Simulation summary

Task: estimate the HSE06 result for trigonal In₂Au₂Pd intermetallic (P3̄m1).
Answer: density of states N(E) averaged over approximately EF ± 0.2 eV 0.306 states/eV per atom

Task: estimate the PET-MAD-S 1.6 (machine-learned potential) result for tetragonal BaLaS₂F (P4/nmm).
Answer: enthalpy of formation -3.00 eV/atom

Q: What does HSE06 give for Mn5Al3 (Im-3m) (remark: without LO-TO splitting)?
A: The highest Γ-point phonon frequency is 308 cm⁻¹.

Q: What does r2SCAN+rVV10 give for tetragonal WMo₂Co₂ intermetallic (I4mm)?
A: The density of states N(E) averaged over approximately EF ± 0.4 eV is 0.600 states/eV per atom, the spin polarization near EF is -36.21 % and the largest atomic spin magnetic moment is 1.304 μ_B.